DFT results

## IrNiSiZn (F-43m, no. 216), at 6 gigapascals
PBE results
total DOS at the Fermi energy: 0.503 states/eV per atom
mean carrier speed at the Fermi energy: 6.256 10⁵ m/s

## ClGdO4Y2 (P4/mmm, no. 123), at 3 gigapascals
PBE results
volume per atom: 16.6 Å^3/atom